| formula | space group | system | theory | remark | result |
|---|---|---|---|---|---|
| tetragonal HfCoAl₂ | P4/mmm | - | r²SCAN | - | mean density of states in a window of roughly ±0.4 eV centred on EF 0.508 states/eV per atom; electron spin polarization in an energy window around EF -14.75 %; largest on-site spin moment 0.857 Bohr magnetons |
| tetragonal ordered SnS₀.₂Se₀.₈ | I4/mmm | (001) surface, 14.8 Å thin film | LDA | doubtful: the gap is so narrow that the bands may be crossed or inverted | calculated band gap Eg 0.08 eV |
| La4Ga2Al | R-3m | - | TASK | - | mean density of states in a window of roughly ±0.4 eV centred on EF 0.785 states/eV per atom |
| triclinic Zr₄Zn₂O | P1̄ | - | HSE12s | - | calculated band gap Eg 0.00 eV |
| tetragonal LaCu₂Zn₄ | I4/mmm | - | HSE06 | - | mean density of states in a window of roughly ±0.2 eV centred on EF 0.248 states/eV per atom |
| Zr3Ni2Si4 | C2/m | (110) surface, 10.8 Å film | r2SCAN+rVV10 | - | mean density of states in a window of roughly ±0.2 eV centred on EF 0.371 states/eV per atom |
| rhombohedral Ge₉C | R3m | (112̄0) surface, 7.8 Å thin film | r²SCAN | - | mean NN distance 2.302 angstrom; slab thickness d between the centres of the outermost atoms 6.915 angstrom; shortest interatomic distance d_min 1.891 angstrom |
| monoclinic ZrPt₂Se₅Te | Cm | two-dimensional (2D) nanosheet, 3L | HSE06+D3 | - | calculated band gap Eg 0.86 eV |
| Zr2Ti3Ge4 | P21/c | (010) surface, 3.4 Å film | HSE06 | doubtful: it includes the strain energy of another functional's geometry | surface energy per unit area 2.18 J/m^2 |
| triclinic Ti₅N₂ | P1̄ | neutral vacant titanium site (VTi) (site 1 of 3), supercell size: 28 atoms, chemical potential limit: N-rich | MS-PBEl | doubtful: it includes the strain energy of another functional's geometry | E_form 2.19 eV |
| monoclinic SnGeSSe₃ | Cm | - | PET-MAD-S 1.6+D3(BJ) (machine-learned potential) | - | K0 38 GPa |
| monoclinic Na₂Li₂HfO₄ | C2/m | - | PBEsol | - | Hill shear modulus 45.34 GPa; polycrystalline Young's modulus (Hill) 112.9 GPa; VRH Poisson's ratio 0.245; polycrystalline longitudinal elastic wave velocity vl 5.343 km s⁻¹; speed of sound (shear waves, polycrystal) 3.106 km s⁻¹ |
| trigonal Rh₇Ni₂ | P3̄1m | - | HSE06 | - | magnetic moment 0.51 μB per atom |
| orthorhombic CaZnO₂ | Pnma | (001) surface, 10.7 Å thin film | HSE06 | - | mean NN distance 2.002 angstrom; slab thickness d between the centres of the outermost atoms 9.941 angstrom; shortest interatomic distance d_min 1.855 angstrom |
| tetragonal ordered SrSe₀.₈Te₀.₂ | I4/m | (001) surface, 12.6 Å thin film | HSE06 | - | surface energy per unit area 0.33 J/m^2 |
| tetragonal La₃Cr₂N₆ | I4/mmm | (101) surface, 7.5 Å thin film | HSE06 | doubtful: it includes the strain energy of another functional's geometry | surface energy per unit area 0.83 J/m^2 |